* HfSSe (C2/m, No. 12), ultrathin sheet, 1-layer: DFT (LDA) CBM depth below vacuum 5.38 eV
* CdZnNbVO7 (P1): rVV10+U (remark: doubtful: it includes the strain energy of another functional's geometry) ΔE_mix vs. C2 CdZnV2O7 and C2 CdZnNb2O7 -5.294 meV/atom
* Li4WO4 (I4/m, No. 87): SevenNet-0+D3(BJ) (machine-learned potential) (remark: doubtful: it relaxed to a cell whose proportions differ from the given one's by over 8%) volume 10.5 Å³/atom
* Al3PAs2 (I-4m2), (100) surface, 8.0 Å film: DFT-PBE surface energy 0.75 J m⁻²
* BiIn2SbTe6, ultrathin sheet: DFT-PBE lattice parameter along the a axis 4.335 angstrom, lattice parameter b 7.473 angstrom, geometric thickness (center to center of the outermost atoms) 7.324 angstrom
* NbW2Mo3 (Amm2), (010) surface, 6.8 Å film: DFT-PBE average nearest-neighbor distance 2.707 angstrom, height difference between the highest and lowest nuclei in the film 4.519 angstrom, separation of the closest pair of atoms 2.676 angstrom
* GeSiO4(110) (I41md, No. 109), slab thickness = 6.5 Å: HSE06@PBE computed bandgap energy 4.73 eV
* rutile GeO2 (P42/mnm), (110) surface, 12.5 Å film: DFT-r2SCAN computed bandgap energy 1.88 eV; vs measured: bulk GeO2 (rutile, P42/mnm): band gap 4.6 eV